Calculated properties

Q: What does rev-vdW-DF2 give for B–H bond scission in adsorbed BH on Mo(110) with a B precoverage of 23.2 × 10^14 cm⁻² (slab cell with a surface area of 1.12 nm²)?
A: The B–H distance in the transition state, breaking bond is 1.56 Å, the absolute value of the transition-state imaginary frequency, frozen slab is 367 1/cm, the Q<sub>ads</sub>^TS (Bader, net) is -0.48 e and the zero-point energy correction to the forward activation energy is -0.07 eV.

Q: What does rev-vdW-DF2 give for the reaction BHF* → BF* + H* on Pt(111) (remark: the saddle is mainly another motion than the bond's breaking)?
A: The B–H distance in the transition state, breaking bond is 1.21 Å, the absolute value of the transition-state imaginary frequency, frozen slab is 67 1/cm, the Q<sub>ads</sub>^TS (Bader, net) is 0.29 e and the zero-point energy correction to the forward activation energy is -0.02 eV.